With GGA-PBEsol, we obtain for a neutral vacant Sr site in AuSi₂SrZn [I4̄m2] (25-atom supercell, elemental reference states) a defect formation energy of 3.54 eV.

Calculations on Se at the O position (3-fold site) in MnNa₂O₆Te [R3] (1/24 substitution) with r²SCAN yield a net spin moment of the cell of 12 μB and a largest spin moment on one atom of 2.673 μB.

Calculations on Hg at the Cu position (4-fold site) in Cu₃InO₆ [C2/m] (1/9 substitution) with BLYP yield a density of states within about 0.4 eV of the Fermi level of 0.643 states/eV per atom.

With vdW-DF2, we obtain for Al at the Fe position in Co₃Fe₂Pt₃ [Pmmm] (1/8 substitution) a density of states within about 0.4 eV of the Fermi level of 1.073 states/eV per atom, a spin polarisation near the Fermi level of -35.91 %, a net spin moment of the cell of 42.05 μB and a largest spin moment on one atom of 2.791 μB.

Calculations on Pb at the Cu position in CoCu₂S₄Sn [I4̄2m] (1/8 substitution) with r²SCAN yield a substitution energy of 1.68 eV.

With r²SCAN, we obtain for the As₄Cd₂GeSn(100) surface [I4̄2m] (5.9 Å thick) a computed band gap of 0.54 eV.

With GGA-PBEsol, we obtain for the RhRu₅(010) surface [Cm] (6.7 Å thick) a surface energy of 3.69 J/m².

Calculations on γ-BrH₄N [P4/nmm] with HSE06+D3 yield a computed band gap of 5.67 eV.

Calculations on the delafossite CuGaO₂(101̄0) surface [R3̄m] (4.3 Å thick) with SevenNet-0 (machine-learned potential) yield a surface energy of 1.49 J/m².

With SOGGA, we obtain for NiPd2Cd4 [I4/mmm] a computed band gap of 0.00 eV.

Calculations on Ga at the Si position in SiW₂ [Fddd] (1/12 substitution) with r²SCAN yield a density of states within about 0.4 eV of the Fermi level of 0.465 states/eV per atom.

Calculations on CuIrS₂ [R3̄m] with HSE12s yield a computed smallest direct gap of 2.554 eV.

With r²SCAN, we obtain for the Al₃Co₂Fe(101) surface [P4/mmm] (10.7 Å thick) a surface energy of 2.36 J/m².

Experimentally, CdP2Sn (I-42d) has a Debye temperature of 264 K (chalcopyrite). With PET-MAD-S 1.6 (machine-learned potential), we obtain for chalcopyrite CdP₂Sn [I4̄2d] an elastic constant C44 of 36.87 GPa, a Poisson's ratio (Hill average) of 0.313, a longitudinal speed of sound in a polycrystal of 4.494 km/s, a transverse speed of sound in a polycrystal of 2.346 km/s and an elastic Debye temperature of 265.3 K.

With SCAN+rVV10, we obtain for AgRh₂Zr₂ [P4/mbm] a computed band gap of 0.00 eV.

With HSE, we obtain for a neutral Sb-on-Zr antisite in HfZrSbAs [P-6m2] (32-atom cell, from the pure elements) (remark: doubtful: it includes the strain energy of another functional's geometry) a defect formation energy of 3.90 eV.